{"compound": "YGe₆₄", "space_group": "P4̄3m", "system": "Ar in an interstitial position", "method": "r2SCAN", "ΔV_rel(Ar_i) [Å^3]": 17.2, "change in total magnetization of the cell upon insertion of one Ar atom [μ_B]": 0.00}
{"compound": "Ta₂RhH₂", "space_group": "I4/mmm", "method": "PBEsol", "volume [Å³ per atom]": 11}